| compound | system | theory | remark | A(¹¹⁹Sn) principal value (smallest in magnitude) [MHz] | intermediate-magnitude principal value of the ¹¹⁹Sn hyperfine tensor [MHz] | largest-magnitude ¹¹⁹Sn A-tensor principal component [MHz] |
|---|---|---|---|---|---|---|
| rutile tin dioxide | Ca incorporated on the Sn sublattice (CaSn), charge 0, spin 1, about C2v symmetry, nucleus: Sn with 6 O at 2.06 to 2.07 Å, 3.63 Å from the atom with the most spin, mean of 2 alike | HSE06 | the isotropic part lacks core polarization | 5.44 | 6.10 | 6.29 |